Calculations on Pb2HgSSe2 [P3m1] (on the lattice of Cd2HgSSe2) with N12 (remark: doubtful: a control may not isolate what it is meant to, or may not be quite as described) yield a calculated direct gap E<sub>g</sub>,dir of 0.356 eV.
With DFT-HSE06, we obtain for CuVN2 [R-3m] a calculated energy band gap of 0.00 eV.
With DFT-PBEsol, we obtain for CaPdO<sub>3</sub> [R-3] a VRH shear modulus G of 48.85 GPa, an isotropic Young's modulus in the Voigt–Reuss–Hill (VRH) scheme of 131.5 GPa, an elastic stiffness c11 of 214.2 GPa, an elastic stiffness c12 of 138.7 GPa and an elastic stiffness c13 of 102.8 GPa.
Calculations on AgAuAl<sub>2</sub>O<sub>4</sub> [P-6m2] (superlattice with 1/1 periodicity) with DFT-PBEsol yield a mean high-frequency relative permittivity of 7.355, a lattice thermal conductivity at 300 K, averaged over x, y and z of 35.94 W m⁻¹ K⁻¹, a lattice thermal conductivity κ<sub>⊥</sub> (normal to c) at 300 K of 42.09 W m⁻¹ K⁻¹, a κ<sub>L</sub>,c(300 K) of 23.64 W m⁻¹ K⁻¹, a mean phonon thermal conductivity κ<sub>ph</sub> at 300 K, excluding phonon-isotope scattering of 36.18 W m⁻¹ K⁻¹ and a long-wavelength index of refraction (isotropic average) of 2.712.
Calculations on Ti<sub>3</sub>Mo<sub>2</sub>WGe<sub>2</sub>Si [Amm2] with HISS yield a calculated energy band gap of 0.00 eV.
With r2SCAN+SOC, we obtain for Li<sub>2</sub>MgGeSe<sub>4</sub> [I-4] a formation energy from the elements of -1.06 eV/atom.
Calculations on Li<sub>2</sub>BaSbP [I4mm] with DFT-r2SCAN (remark: doubtful: the gap is so narrow that the bands may be inverted) yield an electron effective mass of 0.40 m_0.
Calculations on Sc<sub>3</sub>CuZn<sub>3</sub>Si<sub>2</sub> [P-62m] with PET-MAD-S 1.6 (machine-learned potential) yield a lowest Γ-point phonon frequency excluding acoustic modes (imaginary reported as negative) of 126.5 cm⁻¹.
With DFT-r2SCAN, we obtain for HfV<sub>2</sub>SiC<sub>4</sub> [P3m1] (remark: without LO-TO splitting) a top zone-centre optical mode of 710 cm⁻¹.
Calculations on HfTeSe [C2/m] with HSE06+D3(BJ) (remark: doubtful: the gap is so narrow that the bands may be crossed or inverted) yield a calculated energy band gap of 0.06 eV.
Calculations on CsSnFBr<sub>2</sub> [P2<sub>1</sub>/m] (at 1.5 GPa) with DFT-HSE06 yield a calculated direct gap E<sub>g</sub>,dir of 3.649 eV.
With DFT-HSE06, we obtain for W<sub>4</sub>TiC<sub>5</sub> [Amm2] a formation energy from the elements of -0.14 eV/atom.